Computed values

Compound  Space group  Case  Theory  Remark  Result
MnGaSn  I4/mmm, No. 139  -  DFT-PBEsol  -  lattice constant a 4.075 Å; lattice constant c 12.23 Å; density 7.961 g/cm³; mean distance to the nearest neighbour 2.619 Å; shortest distance between two atoms 2.584 Å
ordered Cd0.5Zn0.5S  Pmm2, No. 25  neutral vacancy on the Cd sublattice (V_Cd) (site 1 of 2), 24-atom host supercell  rMS-RPBEl  doubtful: the moment doesn't fit the electron count, so bands are partly filled on this k-mesh  net spin moment of the cell 1.554 μB; largest spin moment on one atom 0.213 μB
SnSe2  R-3m  sheet, 3 layers  rVV10  -  ionization potential 6.1 eV
Au2CuIn2Sn  P-4m2  Pb substituting for In (4-fold site), 1 in 8  DFT-HSE06  doubtful: it includes the strain energy of another functional's geometry  substitution energy 0.5 eV